Computed values

ωB97X-D3(BJ) run on gaseous IF6⁻, singlet, anion of: iodine hexafluoride finished: shortest center-to-ligand I-F distance = 1.892 Å, largest I–F separation between centre and ligand = 2.049 Å, F-I-F bond angle (min.) = 82 degrees, widest F–I–F angle = 160 degrees
ωB97X-D3(BJ) run on gaseous IF5⁺, doublet, cation of: iodine pentafluoride finished: shortest center-to-ligand I-F distance = 1.780 Å, largest I–F separation between centre and ligand = 1.834 Å, F-I-F bond angle (min.) = 90 degrees, widest F–I–F angle = 180 degrees